Simulation summary

Task: estimate the DFT (r2SCAN) result for K2Cr2VS6 in C2/m.
Answer: net magnetization 0.6 Bohr magnetons per atom

Q: What does DFT (r2SCAN) give for CuZn2TeO6 in P21/c?
A: The electron band mass is 11.00 m0.